r2SCAN gives orthorhombic Al$_2$PtPdLa$_2$ (space group Pmc2$_1$) a mean atomic volume of 21.9 Å³/atom. r2SCAN gives Na4MgNp3N8 (space group R-3m) a spontaneous magnetization of 0.053 T. HSE06 gives monoclinic ordered Sn$_3$AsTe$_{1.5}$S$_{0.5}$ (space group C2/m) a calculated band gap in the presence of spin-orbit coupling of 0.00 eV. r2SCAN predicts that cubic Ir$_3$YB (space group Pm-3m) has a wavelength of the dip in reflectivity of 650 nm and a reflectance R(λ$_{dip}$) of 43 %. r2SCAN gives BaFeIrP2 (space group I-4m2) a density of electronic states at ε$_F$ of 0.70 per eV per atom. r2SCAN predicts that orthorhombic SnPdSc$_4$O (space group Cmcm) has a Sn 5p orbital occupancy per atom of 3.5, a mean energy of the filled tin 5p states measured from the Fermi level of -2.37 eV, an O 2p orbital occupancy per atom of 4.9 and a mean energy of the filled oxygen 2p states measured from the Fermi level of -6.45 eV. r2SCAN+rVV10 gives rhombohedral ScLiNa$_2$Br$_6$ (space group R3) a distance to the convex hull of 23 meV atom⁻¹, a cohesive energy per atom of 3.53 eV atom⁻¹ and a ρ of 3.57 g/cm3. r2SCAN predicts that cubic Co$_{22}$B$_6$Sb (space group Fm-3m) has a Fermi-level DOS projected onto Co 3d orbitals (per eV per Co atom) of 0.56, a Fermi-level DOS projected onto B 2p orbitals (per eV per B atom) of 0.20, a Fermi-level DOS projected onto Sb 5s orbitals (per eV per Sb atom) of 0.012 and a Fermi-level DOS projected onto Sb 5p orbitals (per eV per Sb atom) of 0.27. r2SCAN gives TbNiSn (space group Pnma) an interband imaginary permittivity ε″ at 0.5 eV of 34, an interband imaginary permittivity ε″ at 0.75 eV of 19, an interband imaginary permittivity ε″ at 1 eV of 20, an interband imaginary permittivity ε″ at 1.25 eV of 20, an interband imaginary permittivity ε″ at 1.5 eV of 18 and an interband imaginary permittivity ε″ at 2 eV of 14. r2SCAN predicts that monoclinic ZnPt$_8$Fe$_2$ (space group C2/m) has a net magnetic moment μ of 0.80 μ_B/atom. r2SCAN gives tetragonal AlNiLaN (space group P4/nmm) an unscreened free-electron (Drude) plasma energy of 4.08 eV, a smallest principal value of unscreened ħω_p of 3.88 eV, a first (lowest) plasmon energy of 11.36 eV, a solar-weighted absorptance of an optically thick sample of 56 %, a visible light transmittance of a 10 nm film of 46 % and a width of the photon-energy range with hyperbolic dispersion of 0.00 eV. r2SCAN gives La12In3Ga (space group P4/mmm) a ρλ product along the least favorable axis of 18.7 ×10⁻¹⁶ Ω m² and a spin polarisation of the current of -5 %.